First-principles data

AgIrW₂ (space group Pmmm); optB88-vdW; formation energy per atom 0.24 eV atom⁻¹